Computed values

Task: estimate the LDA result for a neutral As vacancy (site 2 of 2) in Y4BiAs2Se [P2/m, #10] (simulation box of 32 atoms).
Answer: DOS near EF (about ±0.4 eV) 0.321 states/eV per atom

Task: estimate the HSE06 result for a neutral Al vacancy (10-fold site) in Ir2CuAl4 [R-3m, #166] (49-atom supercell, referenced to the pure elements) (remark: doubtful: it includes the strain energy of another functional's geometry).
Answer: E_f 2.16 eV

Task: estimate the GGA-PBEsol result for a Hg dopant on an Ag site (site 2 of 2) in Ag3CuZn12 [P4/mmm, #123] (8.33% Hg-doped).
Answer: DOS near EF (about ±0.4 eV) 0.267 states/eV per atom

Task: estimate the r2SCAN+rVV10 result for the (010) surface of Pb4SnS5 [C2/m, #12] (d_slab = 8.3 Å).
Answer: electron affinity 3.24 eV

Q: What does r2SCAN+rVV10 give for Cs6Tl3Ti3Br17Cl [I4mm, #107]?
A: The highest spin magnetic moment among all atomic sites is 0.918 μ_B.

Q: What does GGA-PBEsol give for MgRh5Zn4 [P4/mmm, #123] (remark: without LO-TO splitting)?
A: The highest-frequency Γ mode without LO–TO splitting is 310 cm-1.

Task: estimate the GGA-PBEsol result for a Br dopant on a Se site (site 2 of 4) in FeSb2Se4 [P-1, #2] (1-in-16 replacement) (remark: not the ground state; doubtful: the cells may differ in a second way, such as a distortion that only some of them made, so their differences needn't come from the stated change).
Answer: mean dopant–nearest-neighbour distance 2.465 Å and ΔV/V (per-atom volumes) 6.160 %

Q: What does LDA give for Ti3Ir2Sn3 [P-62m, #189]?
A: The DOS near EF (about ±0.4 eV) is 0.751 states/eV per atom.

Task: estimate the GGA-PBEsol result for a neutral Ni vacancy in Co2PtNi2Al3 [Cmmm, #65] (simulation box of 32 atoms).
Answer: DOS near EF (about ±0.4 eV) 0.806 states/eV per atom

Q: What does LDA give for the (001) surface of Nb2Mo [I4/mmm] (9.7 Å film) (remark: doubtful: it includes the strain energy of another functional's geometry)?
A: The E_surf is 3.00 J/m2.

Task: estimate the TM result for the (100) surface of CaIrNiP2 [I-4m2] (5.9 Å film).
Answer: work function 3.97 eV

Q: What does GAM give for a Ga dopant on a Pb site in CsAgPbF6 [P312, #149] (25% Ga-doped)?
A: The total spin moment per cell is 0.992 μ_B and the highest spin magnetic moment among all atomic sites is 0.216 μ_B.